First-principles data

Q: What does LDA give for Au2InAl3 [No. 115]?
A: The heat of formation is -0.36 eV atom⁻¹.

Q: What does PBEsol give for V4AuCuC2 [P-6m2]?
A: The heat of formation is -0.36 eV atom⁻¹.

Task: estimate the HSE06 result for Ga3B2Bi5 [No. 119].
Answer: heat of formation 0.41 eV atom⁻¹

Q: What does r2SCAN give for Li4OI2 [No. 139]?
A: The heat of formation is -1.71 eV atom⁻¹.